[DFT (r2SCAN)] TiAuB (space group Cmcm): density = 11.23 g/cm³, mean distance to the nearest neighbour = 2.155 Å, lattice constant a = 3.362 Å, lattice constant b = 14.54 Å, lattice constant c = 3.092 Å, mean distance from the Au site to its 10 nearest neighbours = 2.797 Å
[DFT-PBEsol] Rb4I3BrF4 (space group Amm2): longitudinal speed of sound in a polycrystal = 2.557 km/s, transverse speed of sound in a polycrystal = 1.200 km/s, elastic Debye temperature = 131.2 K
[vdW-DF-C09] NbRuIrCo (space group Pmmm): volume = 14 Å³/atom
[hybrid DFT (HSE06)] In2Al3As3P2 (space group R3m) (remark: without LO-TO splitting): highest zone-center phonon = 453 cm-1
[PET-OMAD-S+D3(BJ) (machine-learned potential)] LuHBr2 (space group P6_3/mmc): bulk modulus = 36 GPa
[MS0] MgZnS2 (space group Pmc21) (remark: doubtful: it includes the strain energy of another functional's geometry): formation energy = -1.2 eV/atom
[BEEF-vdW] PdPt5Fe2 (space group I4/mmm) (remark: not the ground state): volume = 15 Å³/atom
[r2SCAN+D3(BJ)] SiF4 (space group I-43m) (remark: doubtful): lowest optical phonon at the zone centre (negative if imaginary) = 121.0 cm⁻¹
[SCAN0] HgSe (space group P3_221): theoretical smallest direct gap = 2.950 eV [measured: HgSe (F-43m): band gap = 0.0 eV (zero-gap material)]
[DFT-PBEsol] ZrTaAu8 (space group Cmmm): volume = 17 Å³/atom
[hybrid DFT (HSE06)] GaNbO4 (space group C2/m), +3% biaxial strain in the (010) plane: theoretical smallest direct gap = 5.575 eV, energy relative to the unstrained cell = 19.11 meV/atom, mean in-plane stress, positive in tension = 7.542 GPa
[hybrid DFT (HSE06)] Pb3PtS7Te (space group R3m), on the lattice of Sn3PtS7Te: theoretical smallest direct gap = 0.484 eV
[PET-OMat-S (machine-learned potential)] Mg2NiCu (space group P4/mmm): volume = 15 Å³/atom
[DFT-PBEsol] Mn2CoSn (space group F-43m), -1.2% uniaxial strain along [111] (remark: doubtful): volume = 13 Å³/atom
[PBEsol+DMFT] TiS2 (space group Pa-3): largest lasting moment of a d shell in the paramagnet = 0.050 μB, largest instantaneous moment of a d shell = 1.393 μB, mass enhancement of the quasiparticles = 1.127
[hybrid DFT (HSE06)] LaAg2Al3 (space group P6/mmm): density of states within about 0.2 eV of the Fermi level = 0.201 states/eV per atom
[hybrid DFT (HSE06)] CsSnSb (space group R3m): theoretical band gap = 0.6 eV
[DFT-PBEsol] TaCoRh (space group C2/m), -1% biaxial strain in the (001) plane (remark: without LO-TO splitting): highest zone-center phonon = 256 cm-1
[RS-DDH] YSeF (space group P4/nmm): theoretical band gap = 2.1 eV
[PET-OMat-S+D3(BJ) (machine-learned potential)] In3Al2As3P2 (space group R3m): volume = 25 Å³/atom
[DFT-PBEsol] FeIn3 (space group P42/mnm): volume = 20 Å³/atom
[DFT (r2SCAN)] Mn3Co4Ru2Bi3 (space group Imm2): volume = 15 Å³/atom
[DFT-PBEsol] CoTe2 (space group Pnnm): bulk modulus = 102 GPa
[PET-MAD-S 1.6 (machine-learned potential)] Fr2CdTe2 (space group Ibam): formation energy = -1.0 eV/atom